DFT results

| Crystal | Symmetry | System | Functional | Energy of the cheapest swap of Mg and Si [eV] |
|---|---|---|---|---|
| Na2MgSi | P63/mmc | elements: Mg and Si | DFT-r2SCAN | 2.01 |